Computed values

[PET-OMAD-S (machine-learned potential)] ordered Ge0.25Sn0.375Si0.375 (R3m, no. 160) (remark: doubtful: the cell and its end members may not have kept one structure): energy of mixing from GeSi3 and GeSn3 in the R3m structure = 90.42 meV/atom